DFT results

YPd4CuGa2 (R-3m) by DFT (r2SCAN) => worst-axis ρ_0λ 15.4 ×10⁻¹⁶ Ω m²
ZnFe4 (Fmmm) by DFT (r2SCAN) => worst-axis ρ_0λ 17.4 ×10⁻¹⁶ Ω m², transport spin polarization 58 %
V2SnC (R-3m) by DFT (r2SCAN) => worst-axis ρ_0λ 43.4 ×10⁻¹⁶ Ω m²
AlGa4Mg3 (Pmma) by DFT (r2SCAN) => worst-axis ρ_0λ 9.93 ×10⁻¹⁶ Ω m²
Mo3BaSe3 (P6_3/m) by DFT (r2SCAN) => worst-axis ρ_0λ 172 ×10⁻¹⁶ Ω m²
Co6LuGe6 (P6/mmm) by DFT (r2SCAN) => worst-axis ρ_0λ 55.7 ×10⁻¹⁶ Ω m²
PtPdNi2 (P4/mmm) by DFT (r2SCAN) => worst-axis ρ_0λ 6.10 ×10⁻¹⁶ Ω m², transport spin polarization 14 %
Pt3NiLa2Si4 (P-4m2) by DFT (r2SCAN) => worst-axis ρ_0λ 39.3 ×10⁻¹⁶ Ω m²
CrFe3As4 (Pm) by DFT (r2SCAN) => worst-axis ρ_0λ 42.5 ×10⁻¹⁶ Ω m²
Zr5VSb2 (I4/mcm) by DFT (r2SCAN) => worst-axis ρ_0λ 34.1 ×10⁻¹⁶ Ω m²
Sc8C3O4N (R-3m) by DFT (r2SCAN) => worst-axis ρ_0λ 28.3 ×10⁻¹⁶ Ω m²
Pd3Au (Imm2) by DFT (r2SCAN) => worst-axis ρ_0λ 11.0 ×10⁻¹⁶ Ω m², transport spin polarization 11 %